DFT results

Compound, Space group, Theory, Remark, Specific surface energy [J m⁻²]
Au3GdO6(0001), P-3m1, r2SCAN, may be polar, 1.1